AuCd-type PtMo, V_Pt⁰, Pt-rich limit | r2SCAN meta-GGA (remark: ends as Mo on Pt's site, 4.8 Å from a vacancy of Mo) | change of net moment: 0.0 μB
FeNi₂Ge (P4/mmm) | r²SCAN+SOC | magnetic anisotropy constant: 1.55 MJ/m³ | magnetic anisotropy energy: 0.45 meV per magnetic atom
PbCoP₂O₈ (C2/m) | r²SCAN+U | electrons per atom (filled shells, P 3p): 1.0 | band centre from the valence band top (filled shells, P 3p): -5.62 eV | electrons per atom (filled shells, O 2p): 5.0 | band centre from the valence band top (filled shells, O 2p): -3.52 eV
Bi₂S₆O₂₁ (P-1), Pb_Bi, 2i, frac. coords. 0.08 0.09 0.26, growth conditions minimizing the defect's E_form | r²SCAN with HSE06 band edges (remark: further charges may be stable) | formation energy with Fermi level in mid gap: -0.42 eV
AgHg2O2(NO3) (Pnma) | r²SCAN+rVV10 | field gradient Vzz (Hg): -56.7 ×10²¹ V/m² | field gradient's asymmetry (Hg): 0.12 | quadrupole coupling size (Hg): 530 MHz | highest NQR line (Hg): 266 MHz
Ir₃ZrB₄ (P6₃/m), 193Ir Mössbauer effect | r2SCAN meta-GGA | quadrupole splitting (Ir): 1.65 mm/s | field gradient Vzz (Ir): 10.3 ×10²¹ V/m² | field gradient's asymmetry (Ir): 0.47
SnZnEu (Pnma) | r²SCAN+U | Curie Weiss temperature: 24 K
AuRhHf (P4/nmm), 197Au Mössbauer effect | r2SCAN meta-GGA | quadrupole splitting (Au): -2.06 mm/s | field gradient Vzz (Au): -19.4 ×10²¹ V/m² | field gradient's asymmetry (Au): 0.00
Ni2AuAl (Pmmn) | r2SCAN meta-GGA | field gradient Vzz (Au): 5.65 ×10²¹ V/m² | field gradient's asymmetry (Au): 0.51
Al6(BO3)5F3 (P63/m), electrons | r²SCAN+SOC | Seebeck coefficient at 600 K (doping 1e+21 per cm³): -21 μV/K
rucklidgeite (Bi₂PbTe₄), holes in the valence band | HSE06+SOC | Seebeck coefficient at 600 K (doping 1e+21 per cm³): 73 μV/K
GdNaS₂ (R-3m) | r²SCAN+SOC | orbital moments (spins along c, Gd): 0.018 μB | orbital moments (spins along a, Gd): 0.017 μB